{"compound": "methylated amorphous SiO₂ with 2.8 Si-CH₃/nm² and 1.4 OH/nm² (model of SiOCH)", "system": "reaction O-H* + Ta(NtBu)(NMe2)3 → O-Ta(NtBu)(NMe2)2* + HNMe2 (Ta(NtBu)(NMe2)3 = (tert-butylimido)tris(dimethylamido)tantalum) at a full inhibitor layer of (dimethylamino)trimethylsilane (bound by SiMe3(NMe2) + H* → SiC3H9* + C2H7N; 0.7 per nm²), 1.45 nm² surface unit cell, gas-phase pressure of 10 Pa", "method": "transition-state theory on optB88-vdW//r2SCAN+rVV10", "remark": "not checked against measurements; one patch of a glass that a learned potential made; the slab may have a lower form; with estimated vibrations", "log10 of the net rate per site in s⁻¹ at 150 °C, ignoring competing reactions": 3.9, "log10 of the net rate per site in s⁻¹ at 250 °C, ignoring competing reactions": 2.9, "log10 of the net rate per site in s⁻¹ at 350 °C, ignoring competing reactions": 2.0}